formula, space group, case, theory, average net Bader charge of 2 arsenic atoms at a distance of 5.1 Å from the defect centre [e], "Q_As (Bader, single atom at r = 5.2 Å from the defect centre) [e]"
zinc-blende GaAs, F-43m, "Be on Ga's site next to Ga on As's site, charge -1", r2SCAN, -0.67, -0.67